DFT results

AgK₂S₄V [#70] by r²SCAN+rVV10 → formation energy -1.11 eV/atom